We ran r2SCAN on PdPt7Si2 [I4/mmm] and found that its elastic constant (C11) is 309 GPa, its elastic constant (C12) is 219 GPa, its elastic constant (C13) is 180 GPa, its elastic constant (C33) is 314 GPa, its elastic constant (C44) is 66.1 GPa and its elastic constant (C66) is 129 GPa. We ran r2SCAN+U on Li2CoO3 (lithium cobalt oxide) [C2/m] and found that its mean electron mass is 7.60 electron masses. When Sr3MgCoO6 (strontium magnesium cobalt oxide) [C2/c] is calculated with r2SCAN+U, the quadrupole coupling size (Co) is 132 MHz and the highest NQR line (Co) is 25.4 MHz. When F8 H2 Na2 Pt1 [C2/m] is calculated with r2SCAN, the mean Bader charge (Na) is 0.92 e, the mean Bader charge (Pt) is 2.04 e, the mean Bader charge (H) is 0.76 e and the mean Bader charge (F) is -0.67 e. We ran r2SCAN on the Y-Au-Al compound YAuAl [P-6m2] and found that its resistivity times mean free path along worst axis is 24.5 ×10⁻¹⁶ Ω m². We ran r2SCAN on RhGeTe [P21] and found that its mean electron mass is 0.91 electron masses. When Ba2Ni3O8 (barium nickel oxide) [C2/m] is calculated with r2SCAN+U, the field gradient Vzz (Ba) is -31.6 ×10²¹ V/m², the field gradient's asymmetry (Ba) is 0.25, the quadrupole coupling size (Ba) is 180 MHz and the highest NQR line (Ba) is 91.0 MHz. We ran r2SCAN on the Cr-Pd-Zn compound CrPd6Zn5 [Cmmm] and found that its states at the Fermi level is 0.25 per eV per atom. We ran r2SCAN on the La-Mg-Pd-Zn compound LaMg2Pd4Zn [R-3m] and found that its states at the Fermi level is 0.53 per eV per atom. We ran r2SCAN on the Sc-Ag-Zn compound Sc3Ag2Zn7 [R-3m] and found that its absorption of a small sphere in water (400 to 700 nm) is 24 μm²/μm³ and its absorption of a small sphere in water (700 to 1350 nm) is 5.0 μm²/μm³. We ran r2SCAN+rVV10 on Th6PdSb2 [P-62m] and found that its width of hyperbolic range is 0.00 eV and its mean interband ε2 from 800 to 2500 nm is 65. We ran r2SCAN on Ti3IrAl2C (titanium iridium aluminum carbide) [Fd-3m] and found that its permittivity at 633 nm (ε1) is 2.4 and its permittivity at 633 nm (ε2) is 18.